compound, space group, method, D_calc [g cm⁻³], energy above the lowest-energy combination of other phases [meV atom⁻¹], energy of cohesion [eV per atom], D(E_F) [per eV per atom], lab value
ZrCu2O5, "I4/mcm, tetragonal", r2SCAN meta-GGA, 5.98, 327, 4.93, 0.31, -
ThSi, "Fm-3m, cubic", r2SCAN+rVV10, 7.86, 35, 6.28, 0.27, "ThSi (orthorhombic, Pnma): density = 9.03 g/cm³ (theoretical density)"